First-principles data

RPBE gives an ordered alloy formed by replacing 1 out of every 8 Al atoms with Mn in AlN (P63mc) (wurtzite phase, neutral Al7MnN8 cell with P3m1 symmetry, under uniaxial tensile stress in the [0001] direction) (remark: not checked against measurements; earlier instabilities weren't tested) an ideal tensile strength (first maximum of the true stress) of 32.3 GPa, an engineering strain at the peak of the tensile stress–strain curve of 15.6 % and a solute-induced relative change in the host's ideal strength in tension of -9.0 %.
r2SCAN meta-GGA gives an ordered alloy formed by replacing 1 out of every 16 Si atoms with As in Si (Fd-3m) (charge-neutral Si15As cell with F-43m symmetry, under [111] uniaxial tensile stress, remaining stresses zero) (remark: not checked against measurements; earlier instabilities weren't tested) an ideal tensile strength (first maximum of the true stress) of 17.6 GPa, an engineering strain at the peak of the tensile stress–strain curve of 17.5 % and a solute-induced relative change in the host's ideal strength in tension of -17.7 %.
RPBE gives an ordered alloy formed by replacing 1 out of every 8 Ga atoms with Y in GaAs (F-43m) (charge-neutral Ga7YAs8 cell with F-43m symmetry, under [111] uniaxial tensile stress, remaining stresses zero) (remark: not checked against measurements; earlier instabilities weren't tested) an ideal tensile strength (first maximum of the true stress) of 6.20 GPa, an engineering strain at the peak of the tensile stress–strain curve of 11.2 % and a solute-induced relative change in the host's ideal strength in tension of -35.2 %.